Crystal & Space group & Theory & me* [m₀] \\
\hline
beryllium selenide & No. 164 & LDA & 0.48 \\